Calculated properties

CaMg₂As₂ in P3̄m1, hole transport / HSE06 + spin-orbit coupling / thermopower at 600 K for a doping level of 1e+18 cm⁻³ 524 μV K⁻¹ / thermopower at 600 K for a doping level of 1e+19 cm⁻³ 330 μV K⁻¹ / thermopower at 600 K for a doping level of 1e+20 cm⁻³ 167 μV K⁻¹ / thermopower at 600 K for a doping level of 1e+21 cm⁻³ 75 μV K⁻¹
TbMoO₄Cl in C2/m, electron transport / HSE06 hybrid DFT / peak relaxation-time-normalized power factor at 300 K 4.7 ×10¹⁰ W/(m K² s) / peak relaxation-time-normalized power factor at 600 K 12 ×10¹⁰ W/(m K² s) / peak relaxation-time-normalized power factor at 900 K 17 ×10¹⁰ W/(m K² s)
Ba₃Ga₂Sb₄ in C2/m / r²SCAN + spin-orbit coupling (remark: The undoped crystal's own electrons and holes change the coefficient by 10 μV/K or more up to 10²⁰ per cm³ at 300 K, up to 10²¹ at 600 K and up to 10²¹ at 900 K, and the second set's often at heavier doping and lower temperature too. Those values, of which some even have their sign reversed, hang on the overlap, and on giving electrons and holes the same relaxation time. r2SCAN can close a real gap. HSE06 gives these bands no gap) / σ3/τ (undoped, 300 K) 14 ×10¹⁸ per Ω m s / σ3/τ (undoped, 600 K) 14 ×10¹⁸ per Ω m s / σ3/τ (undoped, 900 K) 14 ×10¹⁸ per Ω m s
LN-type ZnTiO₃, electron transport / r²SCAN + spin-orbit coupling / thermopower at 600 K for a doping level of 1e+18 cm⁻³ -872 μV K⁻¹ / thermopower at 600 K for a doping level of 1e+19 cm⁻³ -673 μV K⁻¹ / thermopower at 600 K for a doping level of 1e+20 cm⁻³ -475 μV K⁻¹ / thermopower at 600 K for a doping level of 1e+21 cm⁻³ -277 μV K⁻¹